{"formula": "Sr2RhZn intermetallic", "sg": "R3m", "xc": "LDA", "remark": "doubtful", "⟨v_F⟩ [10⁵ m/s]": 4.398}
{"formula": "In3Ga intermetallic", "sg": "Pm-3m", "xc": "rSCAN", "remark": "doubtful", "⟨v_F⟩ [10⁵ m/s]": 11.51}
{"formula": "1T-silicon ditelluride", "case": "at the lattice parameters of AsTe2", "xc": "r2SCAN", "remark": "doubtful", "⟨v_F⟩ [10⁵ m/s]": 7.352}
{"formula": "Cu3Cd", "sg": "Pm-3m", "case": "on the lattice of Au3Cd", "xc": "HSE06", "remark": "doubtful", "⟨v_F⟩ [10⁵ m/s]": 11.65}
{"formula": "ZrAu2Ga", "sg": "Fm-3m", "case": "on the lattice of ZrCu2Ga", "xc": "HISS+SOC", "remark": "doubtful", "⟨v_F⟩ [10⁵ m/s]": 9.405}
{"formula": "AlSbAs2", "sg": "Cm", "xc": "SG4", "remark": "doubtful", "⟨v_F⟩ [10⁵ m/s]": 10.36}
{"formula": "Pt3Au intermetallic", "sg": "Cmmm", "xc": "r2SCAN", "remark": "doubtful", "⟨v_F⟩ [10⁵ m/s]": 3.893}
{"formula": "calcium tin antimonide CaSn2Sb", "sg": "P4/mmm", "case": "biaxially strained by -1.5% in the (001) plane", "xc": "LDA", "remark": "doubtful", "⟨v_F⟩ [10⁵ m/s]": 7.706, "total energy per atom referenced to zero strain [meV atom⁻¹]": 3.685}